1. Zr_Se in free-standing monolayer 2H-WSe2: HSE06 (remark: such values missed their lab check) (0/-) level relative to the valence band maximum 2.33 eV, (0/-) level's depth below the conduction band minimum -0.26 eV, ε(0/-1) − E_vac -3.14 eV
2. HfZrO4 (No. 7), substitutional silicon impurity at the hafnium site (SiHf), net magnetization 0 μB (q = 0), 1 μB (q = -1), metastable geometry for q = 0: HISS (remark: this method missed its lab check) (0/-) level relative to the valence band maximum 5.50 eV, (0/-) level's depth below the conduction band minimum 0.99 eV
3. alpha-quartz SiO2, fluorine-vacancy pair (FO–VO), net magnetization 1 μB (q = +2), 0 μB (q = +1), metastable geometry for q = +2: HISS (remark: one charge is never the lowest (negative U); the pair isn't bound at some charges; this method missed its lab check) (2+/+) level relative to the valence band maximum 0.64 eV, (2+/+) level's depth below the conduction band minimum 8.33 eV
4. V_S–C_S vacancy–substitution complex, coplanar, in isolated monolayer 2H-WS2: dielectric-dependent range-separated hybrid r2SCAN (remark: a charge is only barely stable; such values missed their lab check) (+/0) level relative to the valence band maximum 0.12 eV, (+/0) level's depth below the conduction band minimum 2.81 eV, ε(+1/0) − E_vac -6.32 eV
5. cubic Sc2O3 (Ia-3), interstitial W: r2SCAN with HSE06 band edges (remark: a lower state may be missing; spin-orbit coupling matters here, and is left out; less sure for a partly filled d or f shell; an unsure finite-size correction; a charge may not be stable; the host's gap may be too narrow) (3+/2+) level relative to the valence band maximum 2.84 eV, (3+/2+) level's depth below the conduction band minimum 2.85 eV
6. substitutional P at the N site in a freestanding β-ZrNCl monolayer: rev-vdW-DF2 (remark: such values missed their lab check) (2+/0) level relative to the valence band maximum 0.70 eV, (2+/0) level's depth below the conduction band minimum 1.21 eV, ε(+2/0) − E_vac -6.18 eV
7. ZrSiO4 (No. 141), interstitial molybdenum (Mo_i): G0W0@r2SCAN + r2SCAN relaxation energies (remark: a lower state may be missing; less sure for a partly filled d or f shell; an unsure finite-size correction; the host's gap may be too narrow; not converged with the cell's size; not checked against measurements) (6+/5+) level relative to the valence band maximum 0.78 eV
8. an extra Ag atom in amorphous LaAlO3, mean over cells' lowest sites: PBEsol on r2SCAN geometries (remark: not checked against measurements; a learned potential made the glass) (+/-) level relative to the valence band maximum 2.63 eV